crystal	symmetry	theory	bandgap calculated with spin–orbit coupling (SOC) [eV]
AuAsSe	P1	HSE06 hybrid DFT	0.00
Ca(HF)(AsF6)2	P21/c	HSE06 hybrid DFT	8.05
InPtPdY	P-6m2	r2SCAN meta-GGA	0.00
MnTeSe4	P2/m	r2SCAN+rVV10	0.00
SnNiThH2	P63/mmc	HSE06 hybrid DFT	0.00
MgPtCuZn	F-43m	r2SCAN meta-GGA	0.00
CoSbTe	P2/m	r2SCAN meta-GGA	0.00
Rh4Ni3W	Pmma	r2SCAN meta-GGA	0.00